Simulation summary

r2SCAN+rVV10 run on clean Ru(0001) surface, reaction [C4H9S]* + HfCp2Me2 → Me* + [C4H9S]Hf(C5H5)2Me (HfCp2Me2 = bis(cyclopentadienyl)dimethylhafnium) at a full inhibitor layer of butanethiol (bound by BuSH → C4H9S* + ½ H2; 5.7 per nm²), less one molecule per cell,, 1.57 nm² surface unit cell (remark: not checked against measurements; a higher saddle may lie on the way; from a constrained structure, not a true saddle) finished: transition-state energy (relative to the separated reactants) = 2.31 eV, activation barrier (from the adsorbed state) = 2.97 eV
optB88-vdW//r2SCAN+rVV10 run on amorphous HfO₂ film surface with an areal OH density of 6.7/nm², reaction O-H* + HfCl4 → O-HfCl3* + HCl at a full inhibitor layer of CF3C2H4SH (bound by CF3C2H4SH + OH* → C3H4SF3* + H2O; 3.3 per nm²), less one molecule per cell,, 1.19 nm² surface unit cell (remark: not checked against measurements; one patch of a glass that a learned potential made) finished: transition-state energy (relative to the separated reactants) = -0.74 eV, activation barrier (from the adsorbed state) = 0.79 eV, shift of the transition-state energy by the inhibitor (inhibited less uninhibited surface, each at its best site) = 0.75 eV, reaction energy (from the separated reactants to the adsorbed products) = -0.90 eV, reaction energy (from the separated reactants to the separated products) = -0.60 eV
r2SCAN+rVV10 run on amorphous Si3N4 with 4.3 NH2 and 4.3 NH per nm², reaction N-H* + Hf(NMe2)4 → N-Hf(NMe2)3* + HNMe2 (Hf(NMe2)4 = tetrakis(dimethylamido)hafnium) at a full inhibitor layer of pinacolborane (bound by HBpin + H* → BC6H12O2* + H2; 1.7 per nm²), 1.16 nm² cell (remark: not checked against measurements; its edge-sharing tetrahedra may be unusually reactive; one patch of a glass that a learned potential made; the slab has a lower form) finished: transition-state energy (relative to the separated reactants) = 0.44 eV, activation barrier (from the adsorbed state) = 1.30 eV, shift of the transition-state energy by the inhibitor (inhibited less uninhibited surface, each at its best site) = 1.35 eV, reaction energy (from the separated reactants to the adsorbed products) = 0.38 eV, reaction energy (from the separated reactants to the separated products) = 0.94 eV
optB88-vdW//r2SCAN+rVV10 run on clean Cu(110) surface, reaction Ru(EtCp)2 → C14H17Ru* + H* (by C-H scission; Ru(EtCp)2 = bis(ethylcyclopentadienyl)ruthenium) at a full inhibitor layer of (dimethylamino)trimethylsilane (bound by SiMe3(NMe2) → SiC5H14N* + ½ H2; 1.9 per nm²), less one molecule per cell,, 1.08 nm² surface unit cell (remark: not checked against measurements) finished: transition-state energy (relative to the separated reactants) = -0.10 eV, activation barrier (from the adsorbed state) = 1.26 eV, shift of the transition-state energy by the inhibitor (inhibited less uninhibited surface, each at its best site) = -0.02 eV, reaction energy (from the separated reactants to the adsorbed products) = -1.10 eV
r2SCAN+rVV10 run on clean Co(0001) surface, reaction MoO2Cl2 → MoO2Cl2* (between the inhibitors) at a full inhibitor layer of butanal (bound by butanal → C4H7O* + ½ H2; 6.1 per nm²), less one molecule per cell,, 1.47 nm² surface unit cell (remark: not checked against measurements; the inhibitors move aside, over an unknown barrier; the reference layer relaxed to a lower form; the top may be a constrained point on the way into the layer) finished: transition-state energy (relative to the separated reactants) = 0.08 eV, activation barrier (from the adsorbed state) = 0.52 eV
rev-vdW-DF2//r2SCAN+rVV10 run on clean NiAl(110), reaction [C6H6N]* + Ru(EtCp)2 → EtCp* + [C6H6N]Ru(EtCp) (Ru(EtCp)2 = bis(ethylcyclopentadienyl)ruthenium) at a full inhibitor layer of aniline (bound by aniline → C6H6N* + ½ H2; 4.3 per nm²), less one molecule per cell,, 0.92 nm² surface unit cell (remark: not checked against measurements; a higher saddle may lie on the way; a lower path may exist; from a constrained structure, not a true saddle) finished: transition-state energy (relative to the separated reactants) = 3.30 eV
rev-vdW-DF2//r2SCAN+rVV10 run on hydroxylated rutile SnO₂ (110) slab with 4.7 terminal OH/nm² and 4.7 bridging OH/nm², reaction O-[C3H9Si]* + MoCl5 → O-MoCl4* + [C3H9Si]Cl at a full inhibitor layer of (dimethylamino)trimethylsilane (bound by SiMe3(NMe2) + H* → SiC3H9* + C2H7N; 2.3 per nm²), 1.29 nm² surface unit cell (remark: not checked against measurements; from a constrained structure, not a true saddle; sensitive to the slab's thickness) finished: transition-state energy (relative to the separated reactants) = 3.00 eV, activation barrier (from the adsorbed state) = 3.33 eV
rev-vdW-DF2//r2SCAN+rVV10 run on clean distorted cubic-phase TaN(100), reaction [C6H5N]H* + MoO2Cl2 → [C6H5N]MoO2Cl* + HCl at a full inhibitor layer of aniline (bound by aniline → C6H6N* + ½ H2; 3.9 per nm²), 1.54 nm² surface unit cell (remark: not checked against measurements; from a constrained structure, not a true saddle; its electronic state is in doubt; the ideal slab's distortion is peculiar to this cell) finished: transition-state energy (relative to the separated reactants) = 1.63 eV
rev-vdW-DF2//r2SCAN+rVV10 run on clean W(110) surface, reaction WOCl4 → WOCl3* + Cl* at a full inhibitor layer of aniline (bound by aniline → C6H6N* + ½ H2; 2.7 per nm²), less one molecule per cell,, 1.48 nm² surface unit cell (remark: not checked against measurements; an unconfirmed saddle) finished: transition-state energy (relative to the separated reactants) = -4.45 eV, activation barrier (from the adsorbed state) = 0.02 eV
ωB97M-V//r2SCAN+rVV10 run on Si(100)-(2×1), with one H on each dimer atom, carrying the product of Mo(cht)(CO)3 → Mo(cht)(CO)2* + CO, reaction Mo(cht)(CO)2* + H2 → MoH(CO)2(cht·H)* (and then MoC9H10O2 leaves to the gas), 1.18 nm² cell (remark: not checked against measurements) finished: transition-state energy (relative to the separated reactants) = 1.30 eV, reaction energy (from the separated reactants to the adsorbed products) = 0.36 eV, reaction energy (from the separated reactants to the separated products) = 0.99 eV, desorption energy of the gaseous product = 0.63 eV
r2SCAN+rVV10 run on clean TiN(100), reaction [CH2O3S]H* + RuO4 → [CH2O3S]ORuO2(OH)* at a full inhibitor layer of methanesulfonic acid (bound by MeSO3H → CH3SO3* + ½ H2; 5.6 per nm²), 1.78 nm² surface unit cell (remark: not checked against measurements; an unconfirmed saddle; its electronic state is in doubt) finished: transition-state energy (relative to the separated reactants) = 0.90 eV
rev-vdW-DF2//r2SCAN+rVV10 run on molybdenum (110) surface with an ordered (2×1) oxygen adlayer in three-fold hollows at half-monolayer coverage, reaction Ru(tmm)(CO)3 → RuC6H6O2* + CO* (Ru(tmm)(CO)3 = tricarbonyl(trimethylenemethane)ruthenium) at a full inhibitor layer of (dimethylamino)trimethylsilane (bound by SiMe3(NMe2) → SiC3H9* + C2H6N*; 1.1 per nm²), less one molecule per cell,, 1.82 nm² surface unit cell (remark: not checked against measurements; from a constrained structure, not a true saddle) finished: transition-state energy (relative to the separated reactants) = -0.57 eV, shift of the transition-state energy by the inhibitor (inhibited less uninhibited surface, each at its best site) = -0.35 eV